According to DFT-PBEsol, ZrSi$_{3}$O$_{8}$ (P$\bar{4}$m2) (biaxial ε$_{∥}$ = -1.5%, (001) plane) has an ε$_{zz}$ (z normal to the (001) plane) of 2.042 %.
According to DFT (r2SCAN), Zr$_{2}$SrBaO$_{6}$ (P4/mmm) (biaxial ε$_{∥}$ = +2%, (001) plane) has an ε$_{zz}$ (z normal to the (001) plane) of -0.921 %.
At the DFT-PBEsol level, SiGe$_{3}$ (P$\bar{4}$m2) (biaxial ε$_{∥}$ = -3%, (001) plane) shows an ε$_{zz}$ (z normal to the (001) plane) of 2.276 %.
According to DFT (LDA), Co$_{5}$Fe$_{2}$ (I4/mmm) (biaxial ε$_{∥}$ = -1.5%, (001) plane) (remark: doubtful) has an ε$_{zz}$ (z normal to the (001) plane) of 1.311 %.
At the DFT-PBEsol level, Cs$_{2}$ClBr (P4/mmm) (biaxial ε$_{∥}$ = +1.2%, (001) plane) shows an ε$_{zz}$ (z normal to the (001) plane) of -0.569 %.
According to DFT-PBE, gamma-cobalt orthosilicate (biaxial ε$_{∥}$ = -1.5%, (001) plane) (remark: doubtful) has an ε$_{zz}$ (z normal to the (001) plane) of 1.435 %.
At the DFT-PBEsol level, lithium indium oxide (LiInO$_{2}$) (I4$_{1}$/amd) (biaxial ε$_{∥}$ = +3%, (001) plane) shows an ε$_{zz}$ (z normal to the (001) plane) of -3.906 %.
According to DFT-PBEsol, cupric oxide (CuO) (P4$_{2}$/mmc) (biaxial ε$_{∥}$ = -1.2%, (001) plane) has an ε$_{zz}$ (z normal to the (001) plane) of 0.943 %.
According to DFT-PBE, rutile HfO2 (P42/mnm) (-3% biaxial strain in the (001) plane) has an ε$_{zz}$ (z normal to the (001) plane) of 2.060 %.
At the DFT-PBE level, tetragonal potassium hexachlorostannate (biaxial ε$_{∥}$ = +3.6%, (001) plane) shows an ε$_{zz}$ (z normal to the (001) plane) of -3.053 %.
According to DFT-PBEsol, ZnMg$_{2}$O$_{3}$ (I4/mmm) (biaxial ε$_{∥}$ = +1.6%, (001) plane) has an ε$_{zz}$ (z normal to the (001) plane) of -1.195 %.
At the DFT-PBE level, Ba$_{2}$Mn$_{2}$Sb$_{3}$Bi (I4mm) (biaxial ε$_{∥}$ = -3%, (001) plane) shows an ε$_{zz}$ (z normal to the (001) plane) of 2.710 %.
At the DFT-PBEsol level, beta-Fe$_{2}$PO$_{5}$ (biaxial ε$_{∥}$ = -1%, (001) plane) shows an ε$_{zz}$ (z normal to the (001) plane) of 1.206 %.
According to DFT-PBEsol, Cu$_{2}$Nd$_{2}$Mg (P4/mbm) (biaxial ε$_{∥}$ = -0.8%, (001) plane) has an ε$_{zz}$ (z normal to the (001) plane) of 1.096 %.
According to DFT-PBEsol, bismuth oxyselenide (Bi$_{2}$O$_{2}$Se) (I4/mmm) (biaxial ε$_{∥}$ = +1.6%, (001) plane) has an ε$_{zz}$ (z normal to the (001) plane) of -1.192 %.
At the DFT-PBEsol level, SnInAg$_{2}$ (P4/mmm) (biaxial ε$_{∥}$ = +3%, (001) plane) shows an ε$_{zz}$ (z normal to the (001) plane) of -3.891 %.
At the DFT-PBEsol level, AlInSb$_{2}$ (I$\bar{4}$2d) (biaxial ε$_{∥}$ = +2%, (001) plane) shows an ε$_{zz}$ (z normal to the (001) plane) of -2.134 %.
According to DFT-PBE, Cd$_{2}$PbF$_{6}$ (I4/mmm) (biaxial ε$_{∥}$ = +1.5%, (001) plane) has an ε$_{zz}$ (z normal to the (001) plane) of -1.096 %.
According to DFT-PBEsol, Ge5SiN8 (I-4) (+2.4% biaxial strain in the (001) plane) has an ε$_{zz}$ (z normal to the (001) plane) of -2.623 %.
At the DFT (r2SCAN) level, trimolybdenum phosphide (Mo$_{3}$P) (I$\bar{4}$2m) (biaxial ε$_{∥}$ = -3.6%, (001) plane) shows an ε$_{zz}$ (z normal to the (001) plane) of 3.766 %.
According to DFT-PBEsol, CuNaS (P4/nmm) (biaxial ε$_{∥}$ = +1%, (001) plane) has an ε$_{zz}$ (z normal to the (001) plane) of -0.860 %.
At the DFT-PBEsol level, tetragonal dimolybdenum nitride (biaxial ε$_{∥}$ = -1.2%, (001) plane) shows an ε$_{zz}$ (z normal to the (001) plane) of 1.223 %.
At the DFT-PBEsol level, cristobalite-type boron arsenate (I$\bar{4}$) (biaxial ε$_{∥}$ = -3%, (001) plane) shows an ε$_{zz}$ (z normal to the (001) plane) of 2.572 %.
At the rev-vdW-DF2 level, Ge$_{4}$S$_{2}$SeTe (Pm) (biaxial ε$_{∥}$ = +2%, (001) plane) shows an ε$_{zz}$ (z normal to the (001) plane) of -1.197 %.